Simulation summary

| formula | symmetry | case | theory | remark | result |
|---|---|---|---|---|---|
| gas-phase dissociation MnMe(CO) → Mn(CO) + CH3 | - | - | ωB97M-V//ωB97X-D3(BJ) | not checked against measurements; a structure keeps a stray imaginary mode; a ligand is only loosely held, with no true bond | bond dissociation energy at 0 K 1.92 eV |
| gaseous Ru(SiH3)Cl3 | - | - | PBE0-D3(BJ)//ωB97X-D3(BJ) | a species has a lower, rearranged form | ΔE(triplet → singlet) 10.0 kJ mol⁻¹ |
| Co | No. 194 | free-standing 0.99 nm thick (0001) film, number of atomic layers N = 5 | r2SCAN on rescaled PBEsol geometries | this method missed its lab check on elements' work functions | work function Φ 4.95 eV |
| Al(MeCp)I2 adsorbed on Al/Sc-terminated Al3Sc(111) | - | - | rev-vdW-DF2 | this method missed its lab check | binding energy to the surface (negative if bound) -2.48 eV; E_f (vs. Al(s), CH4(g), HI(g), H2(g)) 1.84 eV |